formula	case	functional	shortest bond from adsorbate H to surface Rh [Å]
H(ads) on Rh(111) with an existing CH$_{3}$C coverage of 4.0 nm⁻²	slab area 1.01 × 10⁻¹⁴ cm² per cell	rev-vdW-DF2	1.84